crystal & system & method & quadrupole coupling constant C$_{Q}$(²⁷Al) [MHz] & Voronoi spin population of the atom [electrons] \\
\hline
θ-Al$_{2}$O$_{3}$ & N$_{\mathrm{O}}$ defect, charge +2, spin 1/2, on the O site with 3 Al at a mean 1.83 Å, about C1 symmetry, nucleus: Al with 5 O at 1.85 to 2.01 Å and 1 N at 2.08 Å, 2.08 Å from the atom with the most spin & DD-PBE0 on HSE06 geometries & -2.75 & -0.001 \\